DFT results

compound; symmetry; system; theory; remark; near-Fermi-level density of states (DOS, window half-width ≈ 0.2 eV) [states/eV per atom]
TaMo; Cmmm; (100) surface, 9.6 Å film; GGA-PBE; -; 1.212
orthorhombic TaTiSi₂(100); Immm, orthorhombic; 3.6 Å thin film; GGA-PBE; doubtful; 0.975
orthorhombic Ta₃CN₂(010); Amm2, orthorhombic; 9.2 Å thin film; GGA-PBE; -; 0.481
HfMoS4; Pm; sheet, 2 layers; LDA; -; 0.518
TaWSi4; Cmmm; -; GGA-PBE; -; 0.236
bcc K(001); -; 13.0 Å thin film; GGA-PBEsol; doubtful: the k-mesh, or the interpolation on it, may be too coarse; 0.821
NiTi2; -; (111) film, about 10 Å thick, with Mo for the outermost Ti; WC; -; 1.466
rhombohedral Ti₂CN(11-20); R-3m, rhombohedral; 4.5 Å thin film; GGA-PBEsol; -; 0.421